First-principles data

* Y2Cu2Se in R-3m: HSE06 free path beyond which half of the heat is carried at 300 K by the Boltzmann equation in HSE06 8.0 nm, share of the heat-carrying phonons' scattering that is by four-phonon collisions at 300 K by the Boltzmann equation in HSE06 9.3 %